First-principles data

Compound, Space group, Method, E_f [eV per atom]
K₂ZrClI₃Br₂, "Cm, #8", LDA, -1.8